Calculated properties

With HSE06-D3(BJ)//r2SCAN+rVV10, we obtain for the etch step (*Ge)GeH3 + H2O(g) → *GeH + GeH3(OH)(g) (H2O breaking the last Ge-Ge back bond) on Ge(111):H (1 H per top Ge) (1.25 nm² supercell) (remark: its k-points omit Γ, so the gap may be too wide) a lowest unoccupied level of the slab (after the step, with any gaseous product gone, relative to vacuum) of -3.05 eV.